Computed values

According to G0W0@ωB97X-D3(BJ)//ωB97X-D3(BJ), gaseous AsMe2 (name: dimethylarsenic) (remark: not checked against measurements) has a binding energy of occupied level 1 (counted from the highest, with levels of like energy grouped) of 8.1 eV, a binding energy of occupied level 2 (counted from the highest, with levels of like energy grouped) of 9.5 eV, a binding energy of occupied level 3 (counted from the highest, with levels of like energy grouped) of 9.9 eV, a binding energy of occupied level 4 (counted from the highest, with levels of like energy grouped) of 11.4 eV, a binding energy of occupied level 5 (counted from the highest, with levels of like energy grouped) of 14.1 eV and a binding energy of occupied level 6 (counted from the highest, with levels of like energy grouped) of 14.8 eV.